Simulation summary

| crystal | space group | method | remark | formation enthalpy [eV per atom] |
|---|---|---|---|---|
| Hf2N2S | P63/mmc | GGA-PBEsol | - | -1.9 |
| Ba4O3F2 | C2/m | r²SCAN | - | -3.2 |
| HgZn3Se2Te2 | Pm | GGA-PBEsol | - | -0.4 |
| Ta2MoWS8 | P1 | mBEEF | doubtful: it includes the strain energy of another functional's geometry | -0.9 |